Calculated properties

At the AM05 level, Sc2PdCu (P4/mmm) shows a formation energy of -0.55 eV/atom.
According to MACE-MPA-0 (machine-learned potential), triclinic Li2Sr2BrCl5 (#1) has a shear modulus (Hill average) of 7.23 GPa, a Young's modulus (Hill average) of 16.25 GPa, a Poisson's ratio (Hill average) of 0.124, a longitudinal speed of sound in a polycrystal of 2.490 km/s, a transverse speed of sound in a polycrystal of 1.631 km/s and an elastic Debye temperature of 176.8 K.